[r²SCAN on HSE06 geometries] 4H-SiC [P63mc], interstitial Ir, 4H polytype, charge 0, spin 1/2, about C1 symmetry, nucleus: Si with 3 C at 1.81 to 2.03 Å and 1 Ir at 2.14 Å, 2.87 Å from the atom with the most spin (remark: the isotropic part lacks core polarization): ²⁹Si Fermi contact term = -75.6 MHz, silicon-29 dipolar hyperfine coupling constant (A∥ − A_iso)/2 = -3.97 MHz